{"formula": "wurtzite gallium nitride", "sg": "P6_3mc", "case": "(Sc_Ga + N_i) complex, charge +1, Cs symmetry, atom: the defect's N, with 1 N, 1 Ga and 1 Sc as neighbours", "xc": "DFT-r2SCAN", "largest principal self-force constant with all other atoms frozen [eV/Å²]": 67.5, "middle eigenvalue of the on-site force-constant matrix with all other atoms held fixed [eV/Å²]": 16.6, "minimum principal value of the onsite force-constant tensor Φii (all other atoms clamped) [eV/Å²]": 2.15}
{"formula": "monoclinic zirconia", "case": "(N_O + N_O) complex, charge +2, at a 3-fold site of O, C1 symmetry, atom: the other of the defect's two N, with 1 N and 2 Zr as neighbours", "xc": "DFT-r2SCAN", "remark": "the ground state's spin is unsure", "largest principal self-force constant with all other atoms frozen [eV/Å²]": 56.3, "middle eigenvalue of the on-site force-constant matrix with all other atoms held fixed [eV/Å²]": 12.6, "minimum principal value of the onsite force-constant tensor Φii (all other atoms clamped) [eV/Å²]": 5.02}
{"formula": "4H-silicon carbide", "case": "(Si_C + Si_C) complex, 4H polytype, charge +1, Cs symmetry, atom: the defect's Si, with 4 Si as neighbours", "xc": "DFT-r2SCAN", "largest principal self-force constant with all other atoms frozen [eV/Å²]": 28.1, "middle eigenvalue of the on-site force-constant matrix with all other atoms held fixed [eV/Å²]": 27.0, "minimum principal value of the onsite force-constant tensor Φii (all other atoms clamped) [eV/Å²]": 16.3}
{"formula": "cubic Y2O3", "sg": "Ia-3", "case": "N on O's site next to Si on Y's site, charge +2, C1 symmetry, atom: the defect's Si, with 3 O and 1 N as neighbours", "xc": "DFT-r2SCAN", "largest principal self-force constant with all other atoms frozen [eV/Å²]": 38.1, "middle eigenvalue of the on-site force-constant matrix with all other atoms held fixed [eV/Å²]": 36.7, "minimum principal value of the onsite force-constant tensor Φii (all other atoms clamped) [eV/Å²]": 32.9}
{"formula": "alpha-Al2O3", "sg": "R-3c", "case": "interstitial Al, charge -1, C1 symmetry, atom: the defect's Al, with 3 O and 2 Al as neighbours", "xc": "DFT-r2SCAN", "remark": "the structure may be metastable in r2SCAN", "largest principal self-force constant with all other atoms frozen [eV/Å²]": 27.9, "middle eigenvalue of the on-site force-constant matrix with all other atoms held fixed [eV/Å²]": 20.4, "minimum principal value of the onsite force-constant tensor Φii (all other atoms clamped) [eV/Å²]": 18.1}
{"formula": "diamond cubic silicon", "case": "(S_Si + N_i) complex, charge 0, Cs symmetry, atom: the defect's N, with 3 Si as neighbours", "xc": "DFT-r2SCAN", "remark": "a nearby empty level may soften the modes too much; may depend on the cell's size and k-points", "largest principal self-force constant with all other atoms frozen [eV/Å²]": 46.6, "middle eigenvalue of the on-site force-constant matrix with all other atoms held fixed [eV/Å²]": 16.9, "minimum principal value of the onsite force-constant tensor Φii (all other atoms clamped) [eV/Å²]": 3.26}
{"formula": "h-boron nitride", "case": "(N_B + V_B) complex, at the measured lattice, charge +2, C2v symmetry, atom: the other of the defect's two N, with 1 N and 2 B as neighbours", "xc": "DFT-r2SCAN", "remark": "the defect's name may not fit its relaxed structure", "largest principal self-force constant with all other atoms frozen [eV/Å²]": 55.0, "middle eigenvalue of the on-site force-constant matrix with all other atoms held fixed [eV/Å²]": 48.3, "minimum principal value of the onsite force-constant tensor Φii (all other atoms clamped) [eV/Å²]": 9.06}
{"formula": "cubic indium oxide", "case": "(Mo_In + N_O) complex, charge +2, C1 symmetry, atom: the defect's N, with 1 Mo, 3 In and 5 O as neighbours", "xc": "DFT-r2SCAN", "largest principal self-force constant with all other atoms frozen [eV/Å²]": 37.5, "middle eigenvalue of the on-site force-constant matrix with all other atoms held fixed [eV/Å²]": 7.70, "minimum principal value of the onsite force-constant tensor Φii (all other atoms clamped) [eV/Å²]": 5.80}
{"formula": "beta-Ga2O3", "sg": "C2/m", "case": "Be on Ga's site next to S on O's site, charge +1, at a 4-fold site of Ga and a 3-fold site of O, C1 symmetry, atom: the defect's Be, with 3 O and 1 S as neighbours", "xc": "DFT-r2SCAN", "largest principal self-force constant with all other atoms frozen [eV/Å²]": 17.9, "middle eigenvalue of the on-site force-constant matrix with all other atoms held fixed [eV/Å²]": 14.4, "minimum principal value of the onsite force-constant tensor Φii (all other atoms clamped) [eV/Å²]": 9.73}
{"formula": "zinc blende indium phosphide", "case": "(N_P + O_P) complex, charge -1, C1 but nearly Cs symmetry, atom: the defect's O, with 3 In as neighbours", "xc": "DFT-r2SCAN", "largest principal self-force constant with all other atoms frozen [eV/Å²]": 10.6, "middle eigenvalue of the on-site force-constant matrix with all other atoms held fixed [eV/Å²]": 7.96, "minimum principal value of the onsite force-constant tensor Φii (all other atoms clamped) [eV/Å²]": 1.27}
{"formula": "diamond (carbon)", "case": "(S_C + S_C) complex, charge +2, C3v symmetry, atom: the defect's S with the shorter distance to its nearest C, with 3 C and 1 S as neighbours", "xc": "DFT-r2SCAN", "largest principal self-force constant with all other atoms frozen [eV/Å²]": 64.5, "middle eigenvalue of the on-site force-constant matrix with all other atoms held fixed [eV/Å²]": 63.0, "minimum principal value of the onsite force-constant tensor Φii (all other atoms clamped) [eV/Å²]": 28.8}
{"formula": "ZrSiO4 (zirconium silicate)", "sg": "I4_1/amd", "case": "H_i, charge +1, C1 symmetry, atom: the defect's H, with 1 O and 1 Zr as neighbours", "xc": "DFT-r2SCAN", "largest principal self-force constant with all other atoms frozen [eV/Å²]": 35.6, "middle eigenvalue of the on-site force-constant matrix with all other atoms held fixed [eV/Å²]": 5.37, "minimum principal value of the onsite force-constant tensor Φii (all other atoms clamped) [eV/Å²]": 2.28, "ΔZPE (H − D, harmonic approximation) [meV]": 90}
{"formula": "ferroelectric orthorhombic hafnium oxide", "case": "(Sc_Hf + Si_Hf) complex, charge -1, C1 symmetry, atom: the defect's Si, with 4 O as neighbours", "xc": "DFT-r2SCAN", "remark": "the structure may be metastable in r2SCAN", "largest principal self-force constant with all other atoms frozen [eV/Å²]": 36.7, "middle eigenvalue of the on-site force-constant matrix with all other atoms held fixed [eV/Å²]": 30.5, "minimum principal value of the onsite force-constant tensor Φii (all other atoms clamped) [eV/Å²]": 24.5}
{"formula": "hafnon (hafnium silicate)", "case": "(F_O + V_O) complex, charge +3, C1 symmetry, atom: the defect's F, with 2 Hf and 2 O as neighbours", "xc": "DFT-r2SCAN", "largest principal self-force constant with all other atoms frozen [eV/Å²]": 13.9, "middle eigenvalue of the on-site force-constant matrix with all other atoms held fixed [eV/Å²]": 8.52, "minimum principal value of the onsite force-constant tensor Φii (all other atoms clamped) [eV/Å²]": 2.80}
{"formula": "InGaZnO4 (IGZO)", "sg": "P2/m", "case": "(Al_Ga + O_i) complex, Ga and Zn ordered in rows, charge -2, C1 symmetry, atom: the defect's O, with 1 Ga and 2 Zn as neighbours", "xc": "DFT-r2SCAN", "remark": "the structure may be metastable in r2SCAN", "largest principal self-force constant with all other atoms frozen [eV/Å²]": 21.2, "middle eigenvalue of the on-site force-constant matrix with all other atoms held fixed [eV/Å²]": 12.4, "minimum principal value of the onsite force-constant tensor Φii (all other atoms clamped) [eV/Å²]": 10.3}
{"formula": "germanium-I", "case": "(Bi_Ge + S_Ge) complex, at the measured lattice, charge +1, C3v symmetry, atom: the defect's S, with 3 Ge as neighbours", "xc": "DFT-r2SCAN", "largest principal self-force constant with all other atoms frozen [eV/Å²]": 8.01, "middle eigenvalue of the on-site force-constant matrix with all other atoms held fixed [eV/Å²]": 7.96, "minimum principal value of the onsite force-constant tensor Φii (all other atoms clamped) [eV/Å²]": 3.53}
{"formula": "2H-aluminum nitride", "case": "(Sc_Al + N_i) complex, charge -1, Cs symmetry, atom: the defect's N, with 1 N, 2 Al and 1 Sc as neighbours", "xc": "DFT-r2SCAN", "largest principal self-force constant with all other atoms frozen [eV/Å²]": 44.3, "middle eigenvalue of the on-site force-constant matrix with all other atoms held fixed [eV/Å²]": 16.4, "minimum principal value of the onsite force-constant tensor Φii (all other atoms clamped) [eV/Å²]": 13.3}
{"formula": "B3 aluminum arsenide", "case": "Si_Al, charge +1, Td symmetry, atom: the defect's Si, with 4 As as neighbours", "xc": "DFT-r2SCAN", "largest principal self-force constant with all other atoms frozen [eV/Å²]": 12.2, "middle eigenvalue of the on-site force-constant matrix with all other atoms held fixed [eV/Å²]": 12.2, "minimum principal value of the onsite force-constant tensor Φii (all other atoms clamped) [eV/Å²]": 12.2}
{"formula": "zinc blende gallium phosphide", "sg": "F-43m", "case": "(N_P + O_P) complex, charge +1, Cs symmetry, atom: the defect's N, with 4 Ga as neighbours", "xc": "DFT-r2SCAN", "largest principal self-force constant with all other atoms frozen [eV/Å²]": 14.5, "middle eigenvalue of the on-site force-constant matrix with all other atoms held fixed [eV/Å²]": 10.4, "minimum principal value of the onsite force-constant tensor Φii (all other atoms clamped) [eV/Å²]": 8.98}
{"formula": "anatase titanium dioxide", "case": "(F_O + N_O) complex, charge 0, Cs symmetry, atom: the defect's F, with 3 Ti, 1 O and 1 N as neighbours", "xc": "DFT-r2SCAN", "largest principal self-force constant with all other atoms frozen [eV/Å²]": 15.5, "middle eigenvalue of the on-site force-constant matrix with all other atoms held fixed [eV/Å²]": 5.05, "minimum principal value of the onsite force-constant tensor Φii (all other atoms clamped) [eV/Å²]": 2.65}
{"formula": "ZB gallium arsenide", "case": "Cl_As, charge 0, C2v symmetry, atom: the defect's Cl, with 4 Ga as neighbours", "xc": "DFT-r2SCAN", "largest principal self-force constant with all other atoms frozen [eV/Å²]": 5.46, "middle eigenvalue of the on-site force-constant matrix with all other atoms held fixed [eV/Å²]": 3.90, "minimum principal value of the onsite force-constant tensor Φii (all other atoms clamped) [eV/Å²]": 0.91}
{"formula": "2H-molybdenum disulfide", "case": "(Re_Mo + H_i) complex, 2H polytype, at the measured lattice, charge 0, Cs symmetry, atom: the defect's H, with 1 S as neighbours", "xc": "DFT-r2SCAN", "largest principal self-force constant with all other atoms frozen [eV/Å²]": 17.2, "middle eigenvalue of the on-site force-constant matrix with all other atoms held fixed [eV/Å²]": 2.55, "minimum principal value of the onsite force-constant tensor Φii (all other atoms clamped) [eV/Å²]": 1.86, "ΔZPE (H − D, harmonic approximation) [meV]": 66}